First-principles data

Within rev-vdW-DF2, an ordered monolayer of C6H6O (R-OH → RO* + ½ H2, R = phenyl) on bare Pt(111) (4.28 molecules per nm², 2 per cell) (remark: this kind of calculation missed its lab check; such tilts were far too large) is found to have an average cant angle of the tails, measured from the surface normal of 48 deg.

Within ωB97M-V/C-PCM//B3LYP-D4, the splitting of the Si–H bond of the silicon-mimicking cluster Si(SiH3)(OH)2-H by a water molecule with NH3 assisting in aqueous media (1 M etchant, 3 more waters treated explicitly, associative channel, distinct from the lowest-lying path found) (remark: this method missed its lab check) is found to have a ΔG‡(25 °C, largest rise from reactants or any earlier minimum) of 73.8 kJ/mol.